First-principles data

Task: estimate the WC result for a (11-20)-oriented GeSiCSn surface (space group R3m, No. 160) (9.4 Å slab).
Answer: electronic density of states near the Fermi level (within about 0.2 eV) 0.330 states/eV per atom

Task: estimate the PBE+D2 result for a (110)-oriented CsCl-type cobalt aluminide surface (18.1 Å slab).
Answer: electronic density of states near the Fermi level (within about 0.2 eV) 0.470 states/eV per atom

Task: estimate the PBE+D3(BJ) result for WReSe4 (space group Cm, No. 8).
Answer: electronic density of states near the Fermi level (within about 0.2 eV) 0.386 states/eV per atom

Task: estimate the rev-vdW-DF2 result for 1T-platinum diselenide (space group P-3m1, No. 164).
Answer: electronic density of states near the Fermi level (within about 0.2 eV) 0.278 states/eV per atom and mean Fermi velocity ⟨vF⟩ 4.367 10⁵ m/s

Task: estimate the GGA-PBE result for the (100) surface of AuCuAl4 (space group I422) (9.2 Å film).
Answer: electronic density of states near the Fermi level (within about 0.2 eV) 0.291 states/eV per atom

Q: What does GGA-PBE give for BiCu (space group P63/mmc)?
A: The electronic density of states near the Fermi level (within about 0.2 eV) is 0.420 states/eV per atom and the mean Fermi velocity ⟨vF⟩ is 8.351 10⁵ m/s.

Task: estimate the GGA-PBE result for the (110) surface of B2 RuAl (space group Pm-3m) (4.2 Å film).
Answer: electronic density of states near the Fermi level (within about 0.2 eV) 1.482 states/eV per atom

Q: What does GGA-PBE give for a (001)-oriented rock-salt nickel oxide surface (8.4 Å slab) (remark: not the ground state)?
A: The electronic density of states near the Fermi level (within about 0.2 eV) is 0.549 states/eV per atom, the spin polarisation near the Fermi level is -2.15 % and the maximum local spin moment is 1.479 μB.

Task: estimate the GGA-PBE result for L1₁-ordered PtCu.
Answer: electronic density of states near the Fermi level (within about 0.2 eV) 0.441 states/eV per atom and mean Fermi velocity ⟨vF⟩ 7.246 10⁵ m/s

Task: estimate the GGA-PBEsol result for a (001)-oriented TiAu2 surface (space group I4/mmm, No. 139) (8.5 Å slab).
Answer: electronic density of states near the Fermi level (within about 0.2 eV) 1.157 states/eV per atom, spin polarisation near the Fermi level 12.37 % and maximum local spin moment 0.134 μB

Task: estimate the revPBE result for a (0001)-oriented ScHf3 surface (space group P6_3/mmc, No. 194) (10.1 Å slab).
Answer: electronic density of states near the Fermi level (within about 0.2 eV) 1.328 states/eV per atom

Q: What does revPBE give for a (100)-oriented MnP-type nickel monosilicide surface (10.4 Å slab)?
A: The electronic density of states near the Fermi level (within about 0.2 eV) is 0.394 states/eV per atom.